First-principles data

Task: estimate the MACE-MPA-0 (machine-learned potential) result for a freestanding sheet of 1T-TiTe2 (1-layer) (remark: doubtful: it includes the strain energy of another functional's geometry).
Answer: formation energy -0.7 eV per atom

Q: What does RPBE give for fluorite-type CoSi2 (Fm-3m) (remark: doubtful: it includes the strain energy of another functional's geometry)?
A: The formation energy is -0.4 eV per atom.
When it is measured, the formation enthalpy is -102.8 kJ/mol.

Q: What does PET-OMAD-S (machine-learned potential) give for tetragonal Ag2Cu2Al (I4mm)?
A: The formation energy is -0.1 eV per atom.

Q: What does GGA-PBE give for tetragonal HfZr3CN3 (I4mm) (remark: doubtful: it includes the strain energy of another functional's geometry)?
A: The formation energy is -1.6 eV per atom.

Q: What does GGA-PBE give for monoclinic ordered MgGeAs1.5P0.5 (C2)?
A: The formation energy is -0.3 eV per atom.

Q: What does LDA give for rhombohedral PbScAlSnO6 (R3) (remark: doubtful: it includes the strain energy of another functional's geometry)?
A: The formation energy is -2.6 eV per atom.

Task: estimate the RPBE result for tetragonal ordered Cd0.4Zn0.6Te (I-4m2) (remark: doubtful: it includes the strain energy of another functional's geometry).
Answer: formation energy -0.5 eV per atom

Q: What does r²SCAN+SOC give for hexagonal PaPt3 (P63/mmc) (remark: doubtful: it includes the strain energy of another functional's geometry)?
A: The formation energy is -1.1 eV per atom.

Q: What does GGA-PBEsol give for trigonal PbZnO2 (P3121)?
A: The formation energy is -1.2 eV per atom.

Q: What does GGA-PBE give for orthorhombic K2PbPCl (Cmmm)?
A: The formation energy is -0.7 eV per atom.

Task: estimate the GGA-PBE result for ScInN2 (P4/mmm) (remark: doubtful: it includes the strain energy of another functional's geometry).
Answer: formation energy -0.7 eV per atom

Q: What does MACE-MPA-0 (machine-learned potential) give for trigonal ZrTiVN3 (P3m1)?
A: The formation energy is -1.5 eV per atom.

Task: estimate the GGA-PBE result for Na4CrSO8 (Amm2) (remark: doubtful: it includes the strain energy of another functional's geometry).
Answer: formation energy -1.9 eV per atom

Q: What does SevenNet-0 (machine-learned potential) give for orthorhombic ordered Ba0.5Sr0.5Zr0.5Ti0.5O3 (Pmm2)?
A: The formation energy is -3.2 eV per atom.

Task: estimate the PET-MAD-S 1.6 (machine-learned potential) result for 1T-PdTe2.
Answer: formation energy -0.3 eV per atom
Experiment gives it a formation enthalpy of -75.75 kJ/mol, or -0.2617 eV/atom (298.15 K, solution calorimetry).

Task: estimate the SCAN result for orthorhombic InSe (Pnnm) (remark: doubtful: it includes the strain energy of another functional's geometry).
Answer: formation energy -0.6 eV per atom
When InSe (phase not stated) is measured, the formation enthalpy is -118 kJ/mol (298.15 K).

Q: What does GGA-PBE give for monoclinic YScTa2O8 (P2) (remark: doubtful: it includes the strain energy of another functional's geometry)?
A: The formation energy is -3.3 eV per atom.

Q: What does SevenNet-0+D3(BJ) (machine-learned potential) give for tetragonal Rb3PtO2 (P42/mnm)?
A: The formation energy is -1.0 eV per atom.

Task: estimate the PET-OMat-S+D3(BJ) (machine-learned potential) result for WMo3S8 (Cm).
Answer: formation energy -1.0 eV per atom

Q: What does r²SCAN+rVV10 give for trigonal CoNi2Al3 (P-3m1) (remark: doubtful: it includes the strain energy of another functional's geometry)?
A: The formation energy is -0.6 eV per atom.

Q: What does GGA-PBEsol give for double perovskite Ba2ScTaO6 (Fm-3m)?
A: The formation energy is -3.3 eV per atom.

Task: estimate the MACE-MPA-0 (machine-learned potential) result for a freestanding sheet of ordered TiSnS2Te1.5Se0.5.
Answer: formation energy -0.7 eV per atom

Task: estimate the MACE-MPA-0 (machine-learned potential) result for MgZnTe2 (Pmn21).
Answer: formation energy -0.7 eV per atom

Task: estimate the SevenNet-l3i5 (machine-learned potential) result for tetragonal Ag2NiSn (P4/nmm) (remark: doubtful: it relaxed to a cell whose proportions differ from the given one's by over 8%).
Answer: formation energy -0.1 eV per atom